{"compound": "Ni2RuSc4Zn", "space_group": "R-3m", "method": "GGA-PBEsol", "compression modulus [GPa]": 115}
{"compound": "CdHg4S2Se3", "space_group": "Imm2", "method": "Stillinger-Weber (force field)", "compression modulus [GPa]": 57}
{"compound": "AsGa6N4P", "space_group": "P3m1", "method": "GGA-PBEsol", "compression modulus [GPa]": 124}
{"compound": "NiCu6", "space_group": "R-3", "method": "PET-OMat-S (machine-learned potential)", "compression modulus [GPa]": 153}
{"compound": "WNi8", "space_group": "I4/mmm", "method": "EAM (force field)", "compression modulus [GPa]": 196}
{"compound": "CaO4SrTi", "space_group": "Cmcm", "system": "lattice fixed to that of SrCaGeO4", "method": "GGA-PBEsol", "compression modulus [GPa]": 176}
{"compound": "B4SbAs3", "space_group": "P-43m", "method": "LDA", "compression modulus [GPa]": 136}
{"compound": "Si2Zn4Zr3", "space_group": "P-62m", "method": "HSE", "compression modulus [GPa]": 123}